Computed values

[PBEsol+D3(BJ)] Ga8Te4Se3S (space group P3m1, no. 156) (remark: doubtful: it includes the strain energy of another functional's geometry): excess enthalpy over a mechanical mixture of P-6m2 Ga2TeSe and P-6m2 Ga2TeS = 1.077 meV per atom